First-principles data

| Compound | Space group | Case | Method | Remark | Result |
|---|---|---|---|---|---|
| Hf2S2TeSe | - | sheet | rev-vdW-DF2 | doubtful: it includes the strain energy of another functional's geometry | formation enthalpy -1.32 eV/atom |
| magnesium silicide | P-62m | (10-10) surface, film 18.2 angstroms in thickness | r2SCAN+rVV10 | - | work function 3.73 eV |
| CdAs2 | Pna21 | (100) surface, 10.3 Å film | HISS | - | electron affinity (EA) 3.24 eV |
| ordered Ca<sub>2</sub>Pt<sub>4</sub>Al<sub>2.5</sub>Ga<sub>0.5</sub>Si | C2 | small pair separation | r2SCAN | - | electronic density of states near the Fermi level (within about 0.4 eV) 0.441 states/eV per atom; pair binding energy (negative = bound) 0.002 eV |